r²SCAN run on Zr3TiN4 in Pm-3m, (100) surface, ending in ZrTiN2 over Zr2N2 and, on the other side, ending in Zr2N2 over ZrTiN2 finished: γ_avg = 1.53 J m⁻², half the trace of the mean surface stress tensor (tensile positive) = 3.3 N/m
r²SCAN+U run on Co(BF₄)F (001) in C2/c, No. 15, terminated by half a plane of Co over F finished: outward displacement of the outermost Co atoms relative to the slab centre = -1.55 Å
HSE run on BaSi₂O₅ in C2/c, No. 15, hydrogen at an interstitial site finished: (-/+) thermodynamic transition level above the valence band edge = 4.49 eV, (-/+) thermodynamic transition level below the conduction band edge = 2.08 eV
RPA+ on r²SCAN's orbitals run on CdTe, potassium hopping between interstitial positions, zinc-blende, 1+ charge state (remark: this method missed its lab check) finished: migration energy for three-dimensional diffusion = 0.94 eV
HSE run on HfO2 in Pca21, Hf vacancy (remark: the host may rearrange around v_Hf(-1); v_Hf can rearrange into a lower defect) finished: magnetic moment (q = -1) = 1 μ_B
r²SCAN+rVV10 with HSE06 band edges run on 1T-ZrS2 in P-3m1, P on S's site, in the growth that favours it most finished: defect formation enthalpy with the Fermi energy at midgap = 1.69 eV
r²SCAN run on HoCu₄Cd (111) in F4̄3m, No. 216, terminated by Ho over Cu finished: WF = 3.3 eV
r²SCAN with HSE06 band edges run on Ba₅Si₂N₆ in P2₁2₁2₁, No. 19, silicon antisite on the nitrogen site, 4a position with (x, y, z) = (0.14, 0.56, 0.56) (remark: further charges may be stable) finished: (2+/3+) thermodynamic transition level above the valence band edge = 0.71 eV, (2+/3+) thermodynamic transition level below the conduction band edge = 1.76 eV, (+/2+) thermodynamic transition level above the valence band edge = 1.11 eV, (+/2+) thermodynamic transition level below the conduction band edge = 1.36 eV, (-/+) thermodynamic transition level above the valence band edge = 1.52 eV, (-/+) thermodynamic transition level below the conduction band edge = 0.95 eV
r²SCAN run on Lu2TiO5 in Pnma, (001) surface, ending in LuO over O finished: energy of occupied surface states above the valence band maximum = 0.18 eV, energy of the lowest unoccupied surface state below the CBM = 0.47 eV, azimuthally averaged tensile surface stress = 2.9 N/m
r²SCAN+rVV10 run on Ba₆IrAu in C2/m, No. 12 finished: nearest-neighbour Ba–Ir distance = 3.03 Å, nearest-neighbour Ba–Au distance = 3.24 Å
r²SCAN with HSE06 band edges run on SrSnO₃ in Cmcm, No. 63, antimony at the tin position (remark: further charges may be stable) finished: number of unpaired spins in charge state +1 = 0.00, number of unpaired spins in charge state 0 = 1
r²SCAN with HSE06 band edges run on cubic spinel ZnGa₂O₄, missing oxygen atom (remark: further charges may be stable) finished: emission linewidth at 300 K for hole capture by the 0 charge state = 0.64 eV
HSE run on X2-Lu2SiO5 in C2/c, (001) surface, ending in Lu over O and O, from the bulk band edges finished: electron affinity (EA) = 0.6 eV
HSE run on K₂AuBi (110) in Cmcm, No. 63, terminated by K over Bi, from the bulk band edges finished: valence band maximum below the vacuum level = 3.0 eV
HSE run on β-Si₃N₄ in P6₃/m, No. 176, carbon at the silicon position neighboring hafnium at the silicon position finished: (0/+) thermodynamic transition level above the valence band edge = 0.71 eV, (0/+) thermodynamic transition level below the conduction band edge = 5.06 eV, (-/0) thermodynamic transition level above the valence band edge = 3.51 eV, (-/0) thermodynamic transition level below the conduction band edge = 2.27 eV, (2-/-) thermodynamic transition level above the valence band edge = 3.90 eV, (2-/-) thermodynamic transition level below the conduction band edge = 1.87 eV
r²SCAN+rVV10 with HSE06 band edges run on C₈H₄F₃N in P2₁/c, No. 14, missing hydrogen atom, 4e Wyckoff site, (x, y, z) = (0.1, 0.15, 0.89) finished: (0/+) thermodynamic transition level above the valence band edge = 2.36 eV, (0/+) thermodynamic transition level below the conduction band edge = 2.41 eV, (-/0) thermodynamic transition level above the valence band edge = 4.42 eV, (-/0) thermodynamic transition level below the conduction band edge = 0.35 eV